Simulation summary

Q: What does r2SCAN give for a free-standing 1.04 nm thick (100) film of RuAl [Pm-3m] (7 atomic layers, both faces Al-terminated)?
A: The density of states at the Fermi level is 0.386 states/(eV atom).

Q: What does HSE06 give for Sb$_3$ZnZr$_5$ [P6$_3$/mcm] (r2SCAN-optimized geometry)?
A: The mean Fermi velocity is 4.33 ×10⁵ m/s.

Q: What does PBEsol ΔSCF on r2SCAN geometries give for interstitial zirconium ($\mathrm{Zr_{i}}$) in monoclinic O$_2$Zr [P2$_1$/c] (charge 0, atom: Zr with 7 O at 2.14 to 2.44 Å and 3 Zr at 2.61 to 2.86 Å, part of the defect) (remark: such values missed their lab check, which had only other elements)?
A: The core-level Zr 3d binding-energy shift (relative to the perfect crystal) is -3.34 eV.

Q: What does r2SCAN give for an O atom (bonded to 2 In, 1 Ga and 1 Zn; 3.82 Å from the defect) at an O vacancy holding two H (charge 0; as two H on metals; the missing O was bonded to 2 In and 2 Zn; nearest metals Zn at 2.0 Å, In at 2.1 Å, In at 2.2 Å, Zn at 2.5 Å and Zn at 3.4 Å) in amorphous In-Ga-Zn oxide (In:Ga:Zn = 2:1:1) (remark: not checked against measurements; a learned potential made the glass; with the core hole its sign may differ)?
A: The initial-state O 1s binding-energy shift (relative to its element's mean in the defect-free film) is 0.53 eV and the initial-state O 1s binding-energy shift (relative to the same atom without the defect) is -0.24 eV.

Q: What does rev-vdW-DF2 give for the reaction Al(CH3)F2* → AlF2* + CH3* on Mo(110) (remark: this method puts whole depositions too far uphill)?
A: The reaction energy (each species adsorbed separately) is -0.31 eV.

Task: estimate the DD-PBE0 on HSE06 geometries result for interstitial carbon ($\mathrm{C_{i}}$) in 4H-CSi (4H polytype, charge 0, spin 1, about Cs symmetry, nucleus: C with 1 C at 1.36 Å and 2 Si at 1.78 Å, part of the defect, 1.36 Å from the atom with the most spin).
Answer: isotropic ¹³C hyperfine coupling a 9.66 MHz, axial ¹³C hyperfine coupling b (A∥ = a + 2b) 23.5 MHz and net spin on the atom (in its Voronoi cell) 0.631 electrons

Task: estimate the PBEsol result for rock salt-type Al$_{0.75}$Sc$_{0.25}$N:In (16.7% of cations) (unstressed, disorder represented by a single Al$_{28}$Sc$_{12}$In$_8$N$_{48}$ quasirandom cell) (remark: not checked against measurements).
Answer: lattice constant a 4.283 Å

Q: What does HSE06 give for the boron–gold complex ($\mathrm{B_{Si}}$–$\mathrm{Au_{Si}}$) in Si (charge +1, spin 1/2, about C3v symmetry, nucleus: Si with 3 Si at 2.35 to 2.37 Å and 1 Au at 2.51 Å, 4.09 Å from the atom with the most spin, mean of 3 alike) (remark: sensitive to the k-mesh)?
A: The net spin on the atom (in its Voronoi cell) is 0.041 electrons, the net s spin on the atom (in its PAW sphere) is 0.002 electrons, the net p spin on the atom (in its PAW sphere) is 0.011 electrons and the net d spin on the atom (in its PAW sphere) is 0.002 electrons.

Task: estimate the HSE06 result for a vacancy of S beside a vacancy of S across the layer in free-standing monolayer GeS (puckered).
Answer: most stable charge with Fermi level in mid gap 0.00 e, highest stable charge 1 e and lowest stable charge -2 e

Q: What does r2SCAN+rVV10 give for the reaction O-H* + SiMe3(NMe2) → O-SiMe3* + HNMe2 (SiMe3(NMe2) = (dimethylamino)trimethylsilane) on SiOCH model surface of methylated a-SiO$_2$ (2.8 Si-CH$_3$/nm², 1.4 OH/nm²) (A = 1.45 nm² per cell) (remark: one patch of a glass that a learned potential made; the slab may have a lower form)?
A: The Bader charge of the reacting O atom at the transition state is -1.60 e, the Bader charge of the reacting H atom at the transition state is 0.51 e, the Bader charge of the reacting Si atom at the transition state is 2.98 e and the Bader charge of the reacting N atom at the transition state is -1.35 e.

Q: What does PBE0-D3(BJ)//ωB97X-D3(BJ) give for gas-phase CH$_2$CN fragmenting into CHCN and atomic hydrogen (parent molecule: cyanomethyl radical) (remark: not checked against measurements)?
A: The bond dissociation energy at 0 K is 4.26 eV.

Task: estimate the ωB97X-D3(BJ) result for gaseous VO2Cl⁺ (doublet, cation of: chlorodioxovanadium).
Answer: harmonic wavenumber (mode 1 of 6 in ascending order) 174 cm-1, harmonic wavenumber (mode 2 of 6 in ascending order) 222 cm-1, harmonic wavenumber (mode 3 of 6 in ascending order) 256 cm-1, harmonic wavenumber (mode 4 of 6 in ascending order) 556 cm-1, harmonic wavenumber (mode 5 of 6 in ascending order) 665 cm-1 and harmonic wavenumber (mode 6 of 6 in ascending order) 1098 cm-1

Task: estimate the B3LYP-D4/C-PCM with no outer waters result for [TeO(C$_6$H$_4$O$_2$)(OH)$_3$]- (solvent: water) (octahedral, singlet, ligand bound by 2 phenolic O; ligand, in any protonation state: catecholate).
Answer: highest harmonic wavenumber 3738 cm-1

Q: What does HISS give for an interstitial O2 molecule in amorphous In-Ga-Zn oxide (In:Ga:Zn = 10:1:1) (mean over sites beside voids, Fermi level at the conduction band minimum, against O2 gas) (remark: a learned potential made the glass; not checked against measurements, and a related check on crystals missed; without dispersion)?
A: The formation energy (charge 0) is 1.17 eV, the formation energy (charge -1) is 0.30 eV and the formation energy (charge -2) is -0.56 eV.

Q: What does HSE06 give for a silicon vacancy (V_Si) in the vicinity of the Si(001)-Si$_3$N$_4$ interface (1.1 Å inside Si, measured from interface 2, 2 N + 2 Si bonded) (remark: one site in one model; includes a wider rearrangement of the stack; this method missed its lab check)?
A: The effective correlation energy U (charge -1) is 0.35 eV.

Q: What does HSE06 ΔSCF on r2SCAN+rVV10 geometries give for an O atom (bonded to C and Hf) of gaseous methoxo(methyl)bis(methylcyclopentadienyl)hafnium (Hf(MeCp)2Me(OMe)) (single molecule in vacuum) (remark: its lab check passed, but lacked some of these elements)?
A: The core-level O 1s binding energy (from the vacuum level, calibrated to one measured line) is 536.35 eV and the core-level O 1s binding-energy shift (relative to O bonded to 2 H in gaseous H2O) is -3.55 eV.

Q: What does r2SCAN+rVV10 on r2SCAN geometries give for cleavage through a sheet of As on Rh sites in the (111) plane of Rh [Fm-3m] (4.0 As per nm² or 1 per 4 primitive cells of the plane, neutral cell, cut between atomic planes 2.19 Å apart) (remark: not checked against measurements)?
A: The change in the rigid work of separation per As atom (from the pure crystal's) is -1.32 eV, the peak traction (in rigid separation, estimated at r2SCAN's peak opening) is 30.8 GPa and the relative change in the peak traction (from the pure crystal's, estimated at r2SCAN's peak opening) is -16.9 %.

Q: What does r2SCAN+rVV10 give for a surface O atom (bonded to 3 Hf, and to Zr of the adsorbate; 1.3 Å below the adsorbate-free surface's top heavy atom) beside reacted ZrCl4 (split into Cl3Zr (on Hf and O) and Cl (on Hf)) on hydroxylated monoclinic HfO$_2$($\bar{1}$11) surface (2.3 terminal OH/nm², 2.3 bridging OH/nm²) (adsorbed at an areal density of 0.76/nm²) (remark: other products may be lower)?
A: The shortest bond length O-Hf is 2.24 Å, the longest bond length O-Hf is 2.29 Å and the bond length O-Zr (to the adsorbate) is 2.16 Å.

Task: estimate the PBE0-D3(BJ)//ωB97X-D3(BJ) result for the gas-phase dissociative ionization e⁻ + Ge(OMe) → Ge⁺ + OCH3 + 2 e⁻ (remark: not checked against measurements).
Answer: thermochemical threshold energy at 0 K 11.37 eV

Task: estimate the HSE06 result for Bi substituting for Al in alpha-Al2O3 (most stable configuration of each charge state) (remark: not checked against measurements).
Answer: transition level above valence band (+2/+1) 2.54 eV, pressure coefficient of the transition level's height above the valence band (+2/+1) 7 meV/GPa and pressure coefficient of the transition level's depth below the conduction band (+2/+1) 44 meV/GPa

Q: What does ωB97M-V//PBE0-D3(BJ) give for the gas-phase reaction Pt(acac)2 + HF → PtF(acac) + Hacac (acac: acetylacetonato) (remark: not checked against measurements)?
A: The reaction enthalpy at 298 K is 190.7 kJ/mol, the Gibbs energy of reaction at 298 K and 1 bar is 166 kJ/mol, the Gibbs energy of reaction at 500 K and 1 bar is 148 kJ/mol and the Gibbs energy of reaction at 700 K and 1 bar is 130 kJ/mol.

Task: estimate the r2SCAN result for a Zn atom (bonded to 4 O; 3.81 Å from the defect) at an O vacancy holding two H (charge 0; as two H on metals; the missing O was bonded to 1 Ga and 2 Zn; nearest metals Zn at 1.8 Å, Zn at 1.9 Å, Ga at 2.4 Å, Zn at 3.3 Å and Ga at 3.3 Å) in amorphous In-Ga-Zn-O (In:Ga:Zn = 1:1:4) (remark: not checked against measurements; a learned potential made the glass; with the core hole its sign may differ).
Answer: initial-state Zn 1s binding-energy shift (relative to its element's mean in the defect-free film) 0.17 eV and initial-state Zn 1s binding-energy shift (relative to the same atom without the defect) 0.04 eV

Task: estimate the optB88-vdW//PBE0-D3(BJ) result for the gas-phase reaction Ta(CH3O)5 → Ta(CH3O)3(HCHO) + CH3OH (remark: the same calculation in ωB97M-V missed its lab check on main-group barriers; the saddle lies below the separated products).
Answer: activation enthalpy at 298 K (one step) 178.7 kJ/mol

Q: What does r2SCAN-D4//ωB97X-D3(BJ) give for the gas-phase dissociation WF(OH) → WF + OH (remark: not checked against measurements; a ground state's spin is unsure)?
A: The bond dissociation energy at 0 K is 4.95 eV.